Simulation summary

Mo1 Si1 W2 (Ama2) was studied in DFT (r2SCAN), where its formation enthalpy equals -0.15 eV atom⁻¹.